Simulation summary

## ordered Ga0.5Al0.5Sb0.25As0.75 (Amm2), uniaxially strained by +0.75% along [010]
PBEsol results
distance from antimony to the furthest atom in its first coordination sphere: 2.598 Å
mean transverse strain ε_trans: -0.188 %